Calculated properties

thermal atomic layer deposition of rhodium on Rh(111) using CpRh(C2H4)2 followed by CH3CH2I and then H2, doses: 10 Pa for 2 s then 100 Pa for 10 s then 100 Pa for 10 s, with 5 s purges by a mean-field microkinetic model on r2SCAN+rVV10//rev-vdW-DF2 (worse than guessing on published processes) (remark: this model missed its lab check; the model has no sink for the precursor's carbon, so any that stays limits growth; the slab's lower magnetic state isn't used; no growth of Rh; that may be false, as this functional puts deposition too far uphill; not yet steady) → net GPC (Rh, 100 °C) 0.0082 atoms/nm²